Compound; Space group; System; Functional; Remark; Result
SiO2 (amorphous, 4.1 surface OH per nm²); -; intact adsorbed SiMe3(OMe), coverage 0.69 × 10¹⁴ cm⁻²; r2SCAN on r2SCAN+rVV10 geometries; "one small patch, and a learned potential made the glass; the surface is metastable, as it has a lower form"; shift of the vacuum level by the adsorbate (relative to the adsorbate-free surface) -0.08 eV
vacancy-compensated Sc-doped Hf0.5Zr0.5O2 (monoclinic, P21/c) with 12.5% Sc on cation sites and 3.12% vacancies on O sites; -; in-plane lattice fixed to the polar phase's (111) plane at +2% biaxial strain, most stable orientation of this phase, one Hf14Zr14Sc4O62 special quasirandom structure; DFT-LDA; not checked against measurements; "mean static permittivity (at fixed strain) 19.2; static permittivity normal to the film (at fixed strain, with its long axis at about 55° to the film's normal, its twofold axis at about 55° to the film's normal and the normal within its obtuse angle) 20.1; mean optical permittivity 5.21; lowest principal static permittivity (at fixed strain) 17.0; middle principal static permittivity (at fixed strain) 20.2; highest principal static permittivity (at fixed strain) 20.4"
N in place of O at the 180° domain wall on (010) in polar orthorhombic (Pca21) ZrO2; -; with the tetragonal pattern reversed and the polar layers in register, which is locally Pbca, charge -1, defect at (0.25, 0.75, 0.25) of the non-polar parent's cell, 3-fold O site, one defect per 54 Å² of wall, wall moving with oxygen crossing the cation plane; r2SCAN+rVV10; "not checked against measurements; uncorrected for its images' field, which can attract the wall"; "barrier for the wall to step through the defect (easier direction) 0.616 eV; barrier for the wall to step through the defect (harder direction) 0.662 eV; highest overall climb for the wall to pass the defect (easier direction) 0.707 eV; highest overall climb for the wall to pass the defect (harder direction) 0.719 eV"
Ni2ScAl; Fm-3m; (110) single crystal, in-plane transport perpendicular to [1-10], fully diffuse surface scattering (p = 0); r2SCAN + a Boltzmann size-effect model; "not checked against measurements; its bulk resistivity comes from a calculation that missed its lab check"; "thin-film resistivity at 295 K (5 nm thick) 17.3 μΩ cm; thin-film resistivity at 295 K (10 nm thick) 15.5 μΩ cm; thin-film resistivity at 295 K (20 nm thick) 14.5 μΩ cm"
gas-phase dissociative ionization e⁻ + SiF2(NMe2) → SiF2⁺ + NMe2 + 2 e⁻; -; -; B2GP-PLYP-D3(BJ)//ωB97X-D3(BJ); not checked against measurements; thermochemical threshold energy at 0 K 12.75 eV
decomposition of surface-bound NH2NH to surface-bound NHNH and H on Ir(111) with 13.6 coadsorbed F atoms per nm²; -; 1.03 nm² surface supercell; r2SCAN+rVV10//rev-vdW-DF2; not checked against measurements; reaction energy (each species adsorbed separately) 0.30 eV
bare Ru(0001) surface; -; "reaction Ta(NMe2)5 → C10H29N5Ta* + H* (by C-H scission; Ta(NMe2)5 = pentakis(dimethylamido)tantalum) at a full inhibitor layer of acetylacetone (enol) (bound by Hacac → C5H7O2* + ½ H2; 2.5 per nm²), less one molecule per cell,, 1.57 nm² surface unit cell"; r2SCAN+rVV10; -; "Bader charge of the reacting Ru atom at the transition state 0.05 e; Bader charge of the reacting C atom at the transition state 0.31 e; Bader charge of the reacting H atom at the transition state -0.04 e"
the gas-phase dissociation TiMe3 → TiMe2 + CH3; -; -; CCSD(T)//ωB97X-D3(BJ); not checked against measurements; bond dissociation energy at 0 K 2.87 eV
amorphous InZnO_x (In/Zn = 1/3); -; "O atom (bonded to 1 In and 3 Zn; 3.14 Å from the defect) at an O vacancy holding one H (charge +1; as H on metal; the missing O was bonded to 4 Zn; nearest metals Zn at 1.7 Å, Zn at 2.0 Å, Zn at 2.4 Å, Zn at 2.6 Å and Zn at 3.4 Å)"; DFT (r2SCAN); "not checked against measurements; a learned potential made the glass; includes a lasting rearrangement of the glass; without the cell's charged background, about 0.2 eV higher per unit of positive charge; with the core hole its sign may differ"; "initial-state O 1s binding-energy shift (relative to its element's mean in the defect-free film) 0.33 eV; initial-state O 1s binding-energy shift (relative to the same atom without the defect) 0.07 eV"
gallium sesquioxide; C2/m; glide by [010] on the (-201) slip plane, interplanar spacing at the slip plane 1.07 Å, lattice parameters b < c < a; HSE06 on r2SCAN geometries; not checked against measurements; unstable stacking fault energy (relaxed only along the normal) 1427 mJ/m²
carbon; Fd-3m; Ti_C, charge 0, atom: C with 3 C at 1.53 Å and 1 Ti at 2.06 Å, 2.1 Å from the defect; HSE06 ΔSCF on r2SCAN geometries; such values missed their lab check; core-level C 1s binding-energy shift (relative to the perfect crystal) -2.04 eV
bare C54-phase TiSi2(001); -; "F atom (bonded to Ti of the surface; one of 2 alike) of reacted XeF2 (split into Xe (on Ti) and 2 × F (on Ti)), coverage 0.64 × 10¹⁴ cm⁻²"; PBEsol ΔSCF on r2SCAN+rVV10 geometries; "not checked against measurements; the thin slab distorts; the surface is metastable, as it has a lower form; other products may be lower"; core-level F 1s binding-energy shift (relative to F bonded to Xe in gaseous XeF2, after adding the adsorbate-free surface's work function) -3.79 eV
monoclinic ZrO2; P21/c; Fe on Zr's site; r2SCAN with HSE06 band edges; "less sure for a partly filled d or f shell; the host's gap may be too narrow; this method missed its lab check"; "transition level above valence band (+2/+1) 0.61 eV; transition level below conduction band (+2/+1) 4.60 eV; transition level above valence band (-1/-2) 3.72 eV; transition level below conduction band (-1/-2) 1.49 eV"
helium–tantalum neutral-atom pair in isolation; -; for the lowest state found, signed by the polarity of the tantalum end; scalar-relativistic r2SCAN; -; "dipole moment (0.1 Å apart) 0.35 D; dipole moment (0.125 Å apart) 0.36 D; dipole moment (0.15 Å apart) 0.31 D; dipole moment (0.2 Å apart) 0.25 D; dipole moment (0.25 Å apart) 0.27 D; dipole moment (0.3 Å apart) 0.30 D"
Cl in place of one Ti atom 2.2 Å below the TiN(100) surface; -; Cl does not stay on-site when relaxed; rev-vdW-DF2; metastable, as the impurity lies over 1 eV lower away from the site; "height of Cl above the clean surface's top atoms -2.58 Å; displacement of Cl from the lattice site 0.80 Å; distance from Cl to the nearest N 2.20 Å; distance from Cl to the nearest Ti 2.30 Å; Bader charge of Cl -0.41 e; largest displacement of a host atom 0.54 Å"
gas-phase reaction InMe2F → InMeF + Me; -; -; r2SCAN-D4//PBE0-D3(BJ); not checked against measurements; bond dissociation enthalpy at 298 K 234.0 kJ/mol